First-principles data

LAK on r2SCAN geometries predicts that a Ga atom (with a share of the trapped electrons; neighbours O at 1.89, 1.90 and 1.99 Å; nearest metal Zn at 2.58 Å; 1.32 Å from the defect) at an O vacancy (charge 0; the missing O was bonded to 2 Ga and 1 Zn; nearest metals Ga at 1.3 Å, Zn at 1.9 Å, Ga at 2.5 Å, Ga at 3.1 Å and Zn at 3.4 Å) in amorphous form of InGaZnO4 (remark: such values missed their lab check; a learned potential made the glass) has a ⁷¹Ga quadrupole coupling constant (C_Q) of -15.9 MHz and an EFG asymmetry parameter η of 0.36.